Computed values

HSE06 on r²SCAN geometries gives an O atom (bonded to 2 Ga and 1 Zn; 3.50 Å from the defect) at interstitial H (charge -1; as a hydroxyl; nearest metals Zn at 2.3 Å, Ga at 2.4 Å, Ga at 2.5 Å, Zn at 2.6 Å and Ga at 3.3 Å) in a-GaZnO (Ga:Zn = 2:1) (remark: such values missed their lab check; a learned potential made the glass; it may ionize in a larger cell; metals trap two of the electrons; the sign means little, as η is near 1) a ¹⁷O QCC (C_Q) of 6.03 MHz.
LAK on r²SCAN geometries predicts that an O atom (neighbours In at 2.13 Å (which has 6 O), In at 2.17 Å (6 O), In at 2.17 Å (5 O); 2.62 Å from the defect) at an O vacancy holding two H (charge 0; as two H on metals; the missing O was bonded to 2 In and 2 Zn; nearest metals Zn at 2.1 Å, In at 2.3 Å, In at 2.5 Å, In at 3.0 Å and Zn at 3.3 Å) in a-InZnO (In:Zn = 2:1) (remark: such values missed their lab check; a learned potential made the glass; includes a lasting rearrangement of the glass) has a ¹⁷O QCC (C_Q) of 2.53 MHz and an asymmetry ηQ of the quadrupole coupling tensor of 0.56.
r²SCAN gives an O atom (bonded to 2 Ga and 1 Zn at 1.82 to 2.05 Å) in a-GaZnO (Ga:Zn = 1:5) (melt-quench model no. 4, without defects) (remark: such values missed their lab check; a learned potential made the glass) a ¹⁷O QCC (C_Q) of 5.30 MHz and an asymmetry ηQ of the quadrupole coupling tensor of 0.57.
LAK on r²SCAN geometries predicts that an O atom (bonded to 2 In and 1 Ga; 3.34 Å from the defect) at an O vacancy with one H 4.0 Å away (charge -1; as H on metal; the missing O was bonded to 2 In and 2 Zn; the metals nearest to the vacant site are In at 1.3 Å, In at 1.7 Å, In at 2.8 Å, Zn at 3.8 Å and Ga at 3.8 Å) in In-Ga-Zn oxide (amorphous, 3:1:2 metal atomic ratio) (remark: such values missed their lab check; a learned potential made the glass; metals trap two of the electrons, and in HSE06 such forms are almost never as stable as charge +1) has a ¹⁷O QCC (C_Q) of 4.51 MHz.
r²SCAN predicts that an O atom (bonded to 3 In and 1 Zn at 2.12 to 2.41 Å) in amorphous In-Ga-Zn oxide (In:Ga:Zn = 1:3:6) (defect-free, quenched sample 6) (remark: such values missed their lab check; a learned potential made the glass; the sign means little, as η is near 1) has a ¹⁷O QCC (C_Q) of 4.03 MHz and an asymmetry ηQ of the quadrupole coupling tensor of 0.90.
r²SCAN gives an O atom (bonded to 4 Zn; 3.32 Å from the defect) at an O vacancy with one H 2.8 Å away (charge -1; as H on metal; the missing O was bonded to 3 Ga; the metals nearest to the vacant site are Ga at 1.5 Å, Ga at 1.6 Å, Ga at 2.5 Å, Zn at 3.3 Å and Zn at 3.7 Å) in a-GaZnO (Ga:Zn = 1:2) (remark: such values missed their lab check; a learned potential made the glass; metals trap two of the electrons, and in HSE06 such forms are almost never as stable as charge +1) a ¹⁷O QCC (C_Q) of -1.50 MHz and an asymmetry ηQ of the quadrupole coupling tensor of 0.81.
HSE06 on r²SCAN geometries predicts that an O atom (bonded to 3 Ga; 2.88 Å from the defect) at an O vacancy (charge +2; the missing O was bonded to 1 In and 2 Ga; nearest metals Ga at 2.6 Å, In at 2.6 Å, Ga at 2.8 Å, Ga at 3.0 Å and Ga at 3.2 Å) in amorphous In-Ga-Zn oxide (In:Ga:Zn = 1:4:1) (remark: such values missed their lab check; a learned potential made the glass) has a ¹⁷O QCC (C_Q) of 5.19 MHz.
HSE06 on r²SCAN geometries gives an O atom (bonded to 1 In and 3 Zn; 3.39 Å from the defect) at interstitial H (charge +1; as a hydroxyl; nearest metals Zn at 2.3 Å, Zn at 2.4 Å, In at 2.7 Å, Zn at 2.9 Å and Zn at 3.2 Å) in amorphous In-Zn oxide (In:Zn = 1:3) (remark: such values missed their lab check; a learned potential made the glass; includes a lasting rearrangement of the glass) a ¹⁷O QCC (C_Q) of 2.42 MHz.
r²SCAN gives an O atom (bonded to 3 In and 1 Zn; 2.27 Å from the defect) at interstitial H (charge -1; as H on metal; nearest metals In at 1.8 Å, Zn at 1.9 Å, In at 2.8 Å, Zn at 2.9 Å and In at 2.9 Å) in a-InZnO (In:Zn = 5:1) (remark: such values missed their lab check; a learned potential made the glass; usually not the lowest form at this charge; the sign means little, as η is near 1) a ¹⁷O QCC (C_Q) of -2.79 MHz and an asymmetry ηQ of the quadrupole coupling tensor of 1.
HSE06 on r²SCAN geometries gives an O atom (bonded to 1 In and 2 Ga; 2.86 Å from the defect) at an O vacancy (charge +2; the missing O was bonded to 2 In and 1 Ga; nearest metals In at 2.5 Å, Ga at 2.6 Å, In at 2.6 Å, In at 3.2 Å and In at 3.5 Å) in In-Ga-Zn oxide (amorphous, 4:1:1 metal atomic ratio) (remark: such values missed their lab check; a learned potential made the glass; the sign means little, as η is near 1) a ¹⁷O QCC (C_Q) of 3.25 MHz.
HSE06 on r²SCAN geometries gives an O atom (bonded to 4 Zn; 2.53 Å from the defect) at an O vacancy (charge +2; the missing O was bonded to 1 In and 2 Zn; nearest metals In at 2.1 Å, Zn at 2.3 Å, Zn at 2.4 Å, Zn at 3.1 Å and Zn at 3.1 Å) in a-InZnO (In:Zn = 1:5) (remark: such values missed their lab check; a learned potential made the glass) a ¹⁷O QCC (C_Q) of -1.70 MHz.
LAK on r²SCAN geometries gives an O atom (bonded to 2 In and 1 Ga; 3.58 Å from the defect) at interstitial H (charge +1; as a hydroxyl; nearest metals Ga at 2.4 Å, In at 2.6 Å, Zn at 2.7 Å, Ga at 2.9 Å and Zn at 3.4 Å) in a-InGaZnO₄ (low density, 5.24 g/cc) (remark: such values missed their lab check; a learned potential made the glass) a ¹⁷O QCC (C_Q) of 5.07 MHz.
LAK on r²SCAN geometries gives an O atom (bonded to 4 In; 3.75 Å from the defect) at interstitial H (charge -1; as a hydroxyl; nearest metals Ga at 2.5 Å, In at 2.7 Å, In at 2.9 Å, In at 2.9 Å and In at 2.9 Å) in amorphous In-Ga-Zn oxide (In:Ga:Zn = 10:1:1) (remark: such values missed their lab check; a learned potential made the glass; metals trap two of the electrons, and in HSE06 such forms are almost never as stable as charge +1) a ¹⁷O QCC (C_Q) of 1.93 MHz.
HSE06 on r²SCAN geometries predicts that an O atom (bonded to 4 In; 2.62 Å from the defect) at an O vacancy holding one H (charge +1; as H on metal; the missing O was bonded to 2 In and 2 Zn; nearest metals Zn at 1.5 Å, In at 2.2 Å, In at 2.3 Å, Zn at 2.3 Å and Zn at 3.4 Å) in In-Ga-Zn oxide (amorphous, 3:1:1 metal atomic ratio) (remark: such values missed their lab check; a learned potential made the glass; the sign means little, as η is near 1) has a ¹⁷O QCC (C_Q) of 1.73 MHz.
HSE06 on r²SCAN geometries gives an O atom (bonded to 3 Ga; 2.35 Å from the defect) at an O vacancy holding one H (charge -1; as H on metal; the missing O was bonded to 1 In and 2 Ga; nearest metals Ga at 1.7 Å, In at 1.8 Å, Ga at 2.2 Å, Ga at 3.2 Å and Ga at 3.3 Å) in amorphous In-Ga oxide (In:Ga = 1:5) (remark: such values missed their lab check; a learned potential made the glass; metals trap two of the electrons, and in HSE06 such forms are almost never as stable as charge +1) a ¹⁷O QCC (C_Q) of 6.15 MHz.
LAK on r²SCAN geometries gives an O atom (bonded to 4 Ga; 2.85 Å from the defect) at an O vacancy holding one H (charge -1; as H on metal; the missing O was bonded to 1 In and 2 Ga; nearest metals Ga at 1.6 Å, In at 1.7 Å, Ga at 2.1 Å, Ga at 3.2 Å and Ga at 3.8 Å) in amorphous In-Ga oxide (In:Ga = 1:2) (remark: such values missed their lab check; a learned potential made the glass; metals trap two of the electrons, and in HSE06 such forms are almost never as stable as charge +1) a ¹⁷O QCC (C_Q) of -2.63 MHz.
LAK on r²SCAN geometries predicts that an O atom (bonded to 1 In and 3 Zn; 3.50 Å from the defect) at an O vacancy holding one H (charge -1; as H on metal; the missing O was bonded to 4 Zn; nearest metals Zn at 1.6 Å, Zn at 1.6 Å, Zn at 1.8 Å, Zn at 2.1 Å and Zn at 3.3 Å) in a-InZnO (In:Zn = 1:2) (remark: such values missed their lab check; a learned potential made the glass; it may ionize in a larger cell; metals trap two of the electrons, and in HSE06 such forms are almost never as stable as charge +1) has a ¹⁷O QCC (C_Q) of 1.36 MHz.
HSE06 on r²SCAN geometries predicts that an O atom (bonded to 3 Ga; 2.83 Å from the defect) at an O vacancy with one H 3.9 Å away (charge -1; as H on metal; the missing O was bonded to 1 In, 2 Ga and 1 Zn; the metals nearest to the vacant site are Zn at 1.5 Å, Ga at 1.8 Å, Ga at 2.1 Å, Zn at 2.6 Å and In at 3.6 Å) in amorphous In-Ga-Zn oxide (In:Ga:Zn = 2:3:1) (remark: such values missed their lab check; a learned potential made the glass; metals trap two of the electrons, and in HSE06 such forms are almost never as stable as charge +1) has a ¹⁷O QCC (C_Q) of 5.31 MHz.
HSE06 on r²SCAN geometries gives an O atom (bonded to 1 In and 3 Zn; 2.96 Å from the defect) at an O vacancy (charge +2; the missing O was bonded to 4 In; nearest metals In at 2.3 Å, In at 2.5 Å, In at 2.7 Å, In at 2.8 Å and Zn at 3.1 Å) in a-InZnO (In:Zn = 1:1) (remark: such values missed their lab check; a learned potential made the glass; includes a lasting rearrangement of the glass) a ¹⁷O QCC (C_Q) of 2.49 MHz.
HSE06 on r²SCAN geometries gives an O atom (bonded to 4 In; 3.36 Å from the defect) at two interstitial H from a split H2 (charge 0; as one H on metal and a hydroxyl; the metals nearest to either H are In at 1.9 Å, In at 2.4 Å, Ga at 2.4 Å, In at 2.5 Å and In at 2.9 Å) in amorphous In-Ga oxide (In:Ga = 3:1) (remark: such values missed their lab check; a learned potential made the glass; the sign means little, as η is near 1) a ¹⁷O QCC (C_Q) of -2.23 MHz.
HSE06 on r²SCAN geometries gives an O atom (bonded to 1 In and 2 Ga at 1.84 to 2.41 Å) in amorphous In-Ga-Zn oxide (In:Ga:Zn = 1:2:1) (defect-free, quenched sample 5) (remark: such values missed their lab check; a learned potential made the glass) a ¹⁷O QCC (C_Q) of 5.59 MHz.
r²SCAN gives an O atom (bonded to 1 In and 2 Ga; 2.65 Å from the defect) at interstitial H (charge -1; as H on metal; nearest metals Ga at 1.5 Å, Ga at 1.7 Å, Ga at 2.9 Å, In at 3.0 Å and In at 3.3 Å) in amorphous In-Ga oxide (In:Ga = 1:1) (remark: such values missed their lab check; a learned potential made the glass; usually not the lowest form at this charge) a ¹⁷O QCC (C_Q) of 5.34 MHz and an asymmetry ηQ of the quadrupole coupling tensor of 0.65.
HSE06 on r²SCAN geometries gives an O atom (bonded to 1 Ga and 2 Zn; 3.33 Å from the defect) at an O vacancy holding one H (charge -1; as H on metal; the missing O was bonded to 2 Ga and 1 Zn; nearest metals Ga at 1.4 Å, Ga at 2.0 Å, Zn at 2.0 Å, Ga at 3.3 Å and Ga at 3.5 Å) in a-GaZnO (Ga:Zn = 1:1) (remark: such values missed their lab check; a learned potential made the glass; metals trap two of the electrons; includes a lasting rearrangement of the glass) a ¹⁷O QCC (C_Q) of 5.32 MHz.
r²SCAN gives an O atom (of a hydroxyl; neighbours Ga at 1.85 Å (which has 4 O), Zn at 2.20 Å (4 O), In at 2.22 Å (5 O); H at 1.015 Å; 1.01 Å from the defect) at interstitial H (charge +1; as a hydroxyl; nearest metals Ga at 2.5 Å, In at 2.7 Å, Zn at 2.7 Å, Zn at 2.7 Å and Zn at 2.9 Å) in amorphous In-Ga-Zn oxide (In:Ga:Zn = 1:1:2) (remark: such values missed their lab check; a learned potential made the glass) a ¹⁷O QCC (C_Q) of -4.51 MHz and an asymmetry ηQ of the quadrupole coupling tensor of 0.63.
LAK on r²SCAN geometries predicts that an O atom (bonded to 4 In; 3.87 Å from the defect) at interstitial H (charge -1; as a hydroxyl; nearest metals In at 2.5 Å, In at 2.6 Å, In at 2.7 Å, In at 2.8 Å and In at 2.9 Å) in amorphous In2O3 (remark: such values missed their lab check; a learned potential made the glass; it may ionize in a larger cell; metals trap two of the electrons, and in HSE06 such forms are almost never as stable as charge +1; includes a lasting rearrangement of the glass) has a ¹⁷O QCC (C_Q) of 1.90 MHz.
HSE06 on r²SCAN geometries predicts that an O atom (neighbours Ga at 1.93 Å (which has 4 O), In at 2.17 Å (5 O), In at 2.19 Å (5 O), In at 2.20 Å (5 O); 3.79 Å from the defect) at an O vacancy holding one H (charge +1; as H on metal; the missing O was bonded to 3 In; nearest metals In at 2.0 Å, In at 2.5 Å, In at 3.2 Å, In at 3.3 Å and Ga at 3.5 Å) in In-Ga-Zn oxide (amorphous, 3:2:1 metal atomic ratio) (remark: such values missed their lab check; a learned potential made the glass) has a ¹⁷O QCC (C_Q) of -2.31 MHz and an asymmetry ηQ of the quadrupole coupling tensor of 0.75.
HSE06 on r²SCAN geometries gives an O atom (bonded to 3 In and 1 Ga; 3.35 Å from the defect) at interstitial H (charge +1; as a hydroxyl; nearest metals In at 2.5 Å, In at 2.6 Å, In at 2.8 Å, Ga at 2.8 Å and In at 3.1 Å) in a-InGaO (In:Ga = 2:1) (remark: such values missed their lab check; a learned potential made the glass) a ¹⁷O QCC (C_Q) of 3.86 MHz.
r²SCAN predicts that an O atom (bonded to 4 Zn; 2.53 Å from the defect) at an O vacancy with one H 4.2 Å away (charge -1; as H on metal; the missing O was bonded to 4 Zn; the metals nearest to the vacant site are Zn at 1.5 Å, Zn at 1.7 Å, In at 2.1 Å, Zn at 2.7 Å and Zn at 3.3 Å) in In-Ga-Zn oxide (amorphous, 1:1:4 metal atomic ratio) (remark: such values missed their lab check; a learned potential made the glass; it may ionize in a larger cell; metals trap two of the electrons, and in HSE06 such forms are almost never as stable as charge +1) has a ¹⁷O QCC (C_Q) of -1.24 MHz and an asymmetry ηQ of the quadrupole coupling tensor of 0.54.
LAK on r²SCAN geometries gives an O atom (bonded to 2 Ga and 1 Zn; 2.58 Å from the defect) at an O vacancy holding two H (charge +2; as one H on metal and a hydroxyl; the missing O was bonded to 3 Ga; nearest metals Ga at 1.8 Å, Ga at 2.0 Å, Ga at 2.2 Å, Ga at 3.1 Å and Zn at 3.6 Å) in amorphous Ga-Zn oxide (Ga:Zn = 5:1) (remark: such values missed their lab check; a learned potential made the glass) a ¹⁷O QCC (C_Q) of 4.90 MHz.
LAK on r²SCAN geometries gives an O atom (neighbours Ga at 1.87 Å (which has 4 O), In at 2.14 Å (4 O), In at 2.15 Å (5 O); 3.89 Å from the defect) at interstitial H (charge -1; as H on metal; nearest metals In at 1.8 Å, In at 2.3 Å, Ga at 2.4 Å, Ga at 2.7 Å and Ga at 3.1 Å) in In-Ga-Zn oxide (amorphous, 1:3:2 metal atomic ratio) (remark: such values missed their lab check; a learned potential made the glass; usually not the lowest form at this charge; includes a lasting rearrangement of the glass) a ¹⁷O QCC (C_Q) of 4.71 MHz and an asymmetry ηQ of the quadrupole coupling tensor of 0.25.
r²SCAN gives an O atom (bonded to 1 In, 1 Ga and 2 Zn; 3.53 Å from the defect) at an O vacancy holding two H (charge 0; as two H on metals; the missing O was bonded to 4 Zn; nearest metals Zn at 1.9 Å, Zn at 1.9 Å, Zn at 1.9 Å, Zn at 2.2 Å and Ga at 3.5 Å) in In-Ga-Zn oxide (amorphous, 5:1:6 metal atomic ratio) (remark: such values missed their lab check; a learned potential made the glass) a ¹⁷O QCC (C_Q) of -3.86 MHz and an asymmetry ηQ of the quadrupole coupling tensor of 0.68.
r²SCAN gives an O atom (bonded to 1 In, 1 Ga and 1 Zn; 3.45 Å from the defect) at an O vacancy holding one H (charge -1; as H on metal; the missing O was bonded to 2 In, 1 Ga and 1 Zn; nearest metals In at 1.8 Å, In at 2.2 Å, Ga at 2.4 Å, Zn at 2.8 Å and Zn at 3.4 Å) in amorphous In-Ga-Zn oxide (In:Ga:Zn = 2:1:3) (remark: such values missed their lab check; a learned potential made the glass; it may ionize in a larger cell; metals trap two of the electrons, and in HSE06 such forms are almost never as stable as charge +1; includes a lasting rearrangement of the glass) a ¹⁷O QCC (C_Q) of 5.30 MHz and an asymmetry ηQ of the quadrupole coupling tensor of 0.67.